formula & space group & functional & result & expt. \\
\hline
hexagonal V$_{2}$FeBe$_{3}$ & #194 & r2SCAN & D$_{calc}$ 4.91 g/cc; cohesive energy E$_{c}$ 4.38 eV atom⁻¹; DOS at the Fermi level 0.39 per eV per atom & - \\
tetragonal MgHg$_{2}$ & #139 & r2SCAN & D$_{calc}$ 10.84 g/cc; E$_{compound}$ − E$_{competing}$ phases 19 meV per atom; cohesive energy E$_{c}$ 1.01 eV atom⁻¹; DOS at the Fermi level 0.25 per eV per atom & - \\
Ca2HgN & R-3m & r2SCAN+rVV10 & D$_{calc}$ 5.63 g/cc; E$_{compound}$ − E$_{competing}$ phases 27 meV per atom; cohesive energy E$_{c}$ 3.32 eV atom⁻¹; DOS at the Fermi level 0.39 per eV per atom & - \\
monoclinic Mo$_{3}$O$_{6}$(BO$_{3}$)$_{2}$ & #8 & r2SCAN & D$_{calc}$ 3.50 g/cc; E$_{compound}$ − E$_{competing}$ phases 60 meV per atom; cohesive energy E$_{c}$ 5.88 eV atom⁻¹ & - \\
cubic GaTh$_{3}$Se$_{3}$ & #221 & r2SCAN+rVV10 & D$_{calc}$ 7.99 g/cc; E$_{compound}$ − E$_{competing}$ phases 93 meV per atom; cohesive energy E$_{c}$ 5.83 eV atom⁻¹; DOS at the Fermi level 0.26 per eV per atom & - \\
hexagonal SrRh$_{6}$As$_{4}$ & #187 & r2SCAN & D$_{calc}$ 9.57 g/cc; E$_{compound}$ − E$_{competing}$ phases 15 meV per atom; cohesive energy E$_{c}$ 4.85 eV atom⁻¹; DOS at the Fermi level 0.48 per eV per atom & - \\
LaGaSb2 & C2221 & r2SCAN & D$_{calc}$ 6.71 g/cc; E$_{compound}$ − E$_{competing}$ phases 65 meV per atom; cohesive energy E$_{c}$ 3.78 eV atom⁻¹; DOS at the Fermi level 0.23 per eV per atom & - \\
hexagonal Tc$_{2}$Os$_{7}$C & #194 & r2SCAN & D$_{calc}$ 19.40 g/cc; E$_{compound}$ − E$_{competing}$ phases 91 meV per atom; cohesive energy E$_{c}$ 7.67 eV atom⁻¹; DOS at the Fermi level 0.57 per eV per atom & - \\
monoclinic Cu$_{2}$AlRhO$_{4}$ & #12 & r2SCAN & D$_{calc}$ 6.18 g/cc; E$_{compound}$ − E$_{competing}$ phases 2 meV per atom; cohesive energy E$_{c}$ 5.07 eV atom⁻¹ & - \\
Ba2UO2Br2F4 & I4/mmm & r2SCAN & D$_{calc}$ 5.48 g/cc; E$_{compound}$ − E$_{competing}$ phases -2 meV per atom; cohesive energy E$_{c}$ 5.40 eV atom⁻¹ & - \\
monoclinic BiP$_{3}$O$_{9}$ & #14 & r2SCAN & D$_{calc}$ 4.31 g/cc; E$_{compound}$ − E$_{competing}$ phases -6 meV per atom; cohesive energy E$_{c}$ 5.09 eV atom⁻¹ & - \\
rhombohedral Ra$_{2}$CuAsF$_{2}$ & #160 & PBEsol & D$_{calc}$ 7.43 g/cc; DOS at the Fermi level 0.00 per eV per atom & - \\
monoclinic Na$_{3}$GaF$_{6}$ & #12 & r2SCAN+U & D$_{calc}$ 3.40 g/cc & - \\
RaCaBi & I4/mmm & r2SCAN+rVV10 & D$_{calc}$ 6.42 g/cc; cohesive energy E$_{c}$ 3.11 eV atom⁻¹; DOS at the Fermi level 0.142 per eV per atom & - \\
Ag1 Br6 Mg1 Sc1 & P312, #149 & optB86b-vdW & D$_{calc}$ 4.37 g/cc; E$_{compound}$ − E$_{competing}$ phases 12 meV per atom & - \\
trigonal Ti$_{5}$AlC$_{3}$H & #156 & r2SCAN+rVV10 & D$_{calc}$ 4.33 g/cc; E$_{compound}$ − E$_{competing}$ phases 21 meV per atom; cohesive energy E$_{c}$ 6.24 eV atom⁻¹; DOS at the Fermi level 0.47 per eV per atom & - \\
NaZrS2 & P63/mmc & PBE & D$_{calc}$ 3.71 g/cc; E$_{compound}$ − E$_{competing}$ phases 6 meV per atom; cohesive energy E$_{c}$ 4.87 eV atom⁻¹; DOS at the Fermi level 0.45 per eV per atom & - \\
SrPtN & P4/mmm & PBE & D$_{calc}$ 8.47 g/cc; E$_{compound}$ − E$_{competing}$ phases -10 meV per atom; cohesive energy E$_{c}$ 4.82 eV atom⁻¹; DOS at the Fermi level 0.34 per eV per atom & - \\
rhombohedral CaTh$_{2}$Cu$_{2}$P$_{4}$ & #166 & r2SCAN & D$_{calc}$ 6.52 g/cc; E$_{compound}$ − E$_{competing}$ phases 22 meV per atom; cohesive energy E$_{c}$ 5.13 eV atom⁻¹ & - \\
orthorhombic Cs$_{2}$ZrSnTe$_{4}$ & #40 & r2SCAN+rVV10 & D$_{calc}$ 5.05 g/cc; cohesive energy E$_{c}$ 3.57 eV atom⁻¹ & - \\
YTiNbO6 & P21/c & r2SCAN & D$_{calc}$ 5.12 g/cc; E$_{compound}$ − E$_{competing}$ phases 24 meV per atom; cohesive energy E$_{c}$ 6.98 eV atom⁻¹ & - \\
tetragonal ZrCuSiP & #129 & r2SCAN & D$_{calc}$ 5.83 g/cc; E$_{compound}$ − E$_{competing}$ phases 18 meV per atom; cohesive energy E$_{c}$ 5.20 eV atom⁻¹; DOS at the Fermi level 0.14 per eV per atom & - \\
cubic LiNbRu$_{2}$ & #225 & r2SCAN & D$_{calc}$ 8.95 g/cc; E$_{compound}$ − E$_{competing}$ phases 96 meV per atom; cohesive energy E$_{c}$ 5.27 eV atom⁻¹; DOS at the Fermi level 0.83 per eV per atom & - \\
cubic Li$_{2}$ZnSb & #225 & r2SCAN+rVV10 & D$_{calc}$ 4.86 g/cc; cohesive energy E$_{c}$ 2.30 eV atom⁻¹; DOS at the Fermi level 0.218 per eV per atom & Li2ZnSb (CuHg2Ti type, F-43m): density = 4.93 g/cm³ (Zn/Li disordered on two sites, X-ray diffraction) \\